Q: What does PBEsol on HSE06 geometries give for magnesium substituting for aluminum complexed with nitrogen substituting for oxygen (MgAl–NO) in theta-Al2O3 (charge +1, spin 1/2, on the O site with 3 Al at a mean 1.83 Å and the Al site with 6 O at a mean 1.93 Å, about C1 symmetry, nucleus: Al with 5 O at 1.87 to 1.93 Å and 1 N at 2.10 Å, 2.1 Å from the atom with the most spin) (remark: the isotropic part lacks core polarization)?
A: The isotropic ²⁷Al hyperfine coupling a is -11.3 MHz and the axial ²⁷Al hyperfine coupling b (A∥ = a + 2b) is 1.15 MHz.

Q: What does r²SCAN on HSE06 geometries give for Zr on Al's site in wurtzite AlN (P63mc) (charge 0, spin 1/2, about Cs symmetry, nucleus: Al with 4 N at 1.85 to 1.90 Å, 3.25 Å from the atom with the most spin, mean of 2 alike) (remark: the isotropic part lacks core polarization)?
A: The isotropic ²⁷Al hyperfine coupling a is 6.43 MHz and the axial ²⁷Al hyperfine coupling b (A∥ = a + 2b) is 0.78 MHz.